First-principles data

Compound, Space group, Case, Theory, Result
triclinic C28H18N6, "P-1, No. 2", at 1.5 GPa, non-SCC DFTB+LJ (tight binding), calculated smallest direct gap 0.630 eV
rhombohedral CsBiCl6, "R-3m, No. 166", -, r2SCAN meta-GGA, volume 35 Å³/atom